First-principles data

According to rev-vdW-DF2, the band of the umbrella of SiH3 bonded to Si (2 modes per cell) at the reacting site after the step Si2H6(g) → SiH3* + SiH3* (at the two atoms of one dimer (bare Si and bare Si)) on (2×1)-reconstructed Si₀.₇₅Ge₀.₂₅(001) surface terminated with hydrogen except at the reaction site (lateral cell size 2.4 nm²) (remark: not checked against measurements; the product may have lower forms) has an out-of-plane IR intensity per cell of 190 km/mol.

According to DD-PBE0 on HSE06 geometries, hafnium incorporated on the silicon sublattice paired with hafnium incorporated on the silicon sublattice in α-quartz silicon(IV) oxide (charge +1, spin 1/2, about C1 symmetry, nucleus: Si with 4 O at 1.60 to 1.61 Å, 3.29 Å from the atom with the most spin) has a spin-up minus spin-down electron count in the atom's Voronoi cell of 0.000 electrons.

According to ωB97M-V/SMD//B3LYP-D4 with no outer waters and a literature proton hydration energy, [Zn(C₁₀H₁₃N₂O₈)]⁻ = [Zn(C₁₀H₁₂N₂O₈)]²⁻ + H⁺ (aqueous) (ligand, in any protonation state: ethylenediaminetetraacetate) (remark: this method missed its lab check; the method's mean absolute error on like measurements is 4.1 log units) has a pK_a at 25 °C of 1.5 and a standard Gibbs energy of reaction (ΔrG°) at 25 °C of 8.6 kJ mol⁻¹.

At the DFT-r2SCAN level, P on S's site in zinc-blende ZnS [F-43m] (charge -1, Td symmetry, local vibrational mode: the 2nd highest of 2, mostly of atoms other than the defect's P, in a phonon gap) (remark: its lab check passed, but had no case like this) shows an ω_harm of 230 cm⁻¹ and a vibrational wavenumber in the harmonic approximation using a cell with 64 sites and a single k point of 231 cm⁻¹.

According to DFT-r2SCAN, scandium at the coincidence-lattice interface of molybdenum (110) with the aluminum-terminated (0001) face of α-phase Al₂O₃ (substituting for Mo 0.6 Å from the interface plane, towards the Al2O3, one solute atom per 0.77 nm², matched at 11:4 surface cells, rotated by 7.1°, Al2O3 strained by 2.4% and -3.9%) (remark: not checked against measurements; an idealized interface, with no sites tried inside the Al2O3; the cell's two interfaces act on each other across the thin layer) has a segregation energy ΔE_seg from a bulk Mo substitutional site (negative if bound) of -2.27 eV.

At the RPBE//rev-vdW-DF2 level, the reaction SiH4* → SiH3* + H* on Si-terminated IrSi(011) (axes b < a < c) precovered with 2.5 CH2CHCH2 per nm² (simulation cell of 1.57 nm² in the surface plane) (remark: the reactant is unbound in this method, so this means little) shows a barrier height from the adsorbed reactant to the transition state of 0.60 eV.

At the transition-state theory on HSE06-D3(BJ)//r²SCAN+rVV10 level, the reaction CH3* + H* → CH4(g) (recombinative desorption) at an adatom and the nearest rest atom (N-CH3 and In-H) on otherwise hydrogen-covered (0001) surface of InN in its (2 × 2) reconstruction with nitrogen adatoms (1.30 nm² slab cell) (remark: r2SCAN+rVV10 missed its lab check on barriers; a lower path may exist) shows a log10 k (k in s⁻¹) at 400 °C of -18.0, a log10 k (k in s⁻¹) at 550 °C of -12.2 and a log10 k (k in s⁻¹) at 700 °C of -8.2.

According to PBE0-D3(BJ)/SMD//B3LYP-D4 with no outer waters, the aqueous conversion of [TiCl4(OH)(H2O)]²⁻ (octahedral, doublet) to [TiCl4(OH)]²⁻ (trigonal bipyramidal, doublet) (water in the balanced reaction taken as liquid) (remark: not checked against measurements) has a ΔG°(25 °C) of -0.2 kJ mol⁻¹.

According to HSE06 on r²SCAN geometries, Mg-substituted InAlP₂ (P-4m2, 6.25% of In atoms replaced, dopant density 6.8×10²⁰ cm⁻³) (long-range-ordered alloy, regularly spaced neutral dopants, constrained to the pristine r2SCAN cell, no SO coupling) (remark: not checked against measurements) has an energy of the conduction valley at 0.21 of the way from Γ to Z relative to the band edge in the undoped host of 0.135 eV, a variation with doping of Ec − E_CBM for the valley at 0.21 of the way from Γ to Z of -0.003 eV, an energy of the R-point conduction-band valley above the conduction-band minimum (undoped host) of 0.323 eV and a doping-induced change in the separation of the R conduction valley from the CB minimum of 0.028 eV.

According to RPBE on r²SCAN geometries, yttrium impurity atoms dissolved in iridium(IV) oxide [P4₂/mnm] (chemical potentials bounded by the elemental phases or spontaneous vacancy formation, competing compounds not considered) (remark: the same calculation in r2SCAN missed its lab check; this route is in doubt) has an activation energy for Ir-vacancy-mediated diffusion at equilibrium under Ir-rich conditions, referenced to the most stable site of 6.19 eV and an equilibrium activation energy Q for diffusion via Ir vacancies in the O-rich limit, measured from its lowest-energy site of 4.36 eV.

At the PBEsol on HSE06 geometries level, Mg on C's site next to Sn on C's site in C [Fd-3m] (charge -1, spin 1/2, about C1 symmetry, nucleus: C with 3 C at 1.49 to 1.53 Å and 1 Mg at 2.00 Å, 2.14 Å from the atom with the most spin) shows an isotropic HFCC for ¹³C of 135 MHz, an axial component b of the carbon-13 hyperfine tensor (A∥ = a + 2b) of 30.2 MHz and a spin-up minus spin-down electron count in the atom's Voronoi cell of 0.260 electrons.

According to RPBE on r²SCAN geometries, the recoil ejection of AlF from the surface of rearranged form of amorphous Al2O3 with F, then modified (O replaced by 2 F: 5.4 per nm²) (outward-normal kick to the whole AlF group incl. shared ligands, 1 Al-O, 3 Al-F and 1 F-Al bonds to the surface, Al 2.14 Å below the highest atom, 1.11 nm² cell, 0 K) (remark: not checked against measurements; a learned potential made the glass) has a frozen-geometry removal energy E_rem of neutral AlF of 11.53 eV.